r2SCAN+rVV10 predicts that Mg-doped layered hexagonal BeO (41.7% of cation sites, layers held flat) (stress-free, one quasi-random Be28Mg20O48 cell) has an effective coordination number of Be of 3.2, a mean bond length of Be of 1.624 Å, an effective coordination number of Mg of 4.5, a mean bond length of Mg of 1.979 Å, an effective coordination number of O of 2.6 and a mean bond length of O of 1.673 Å.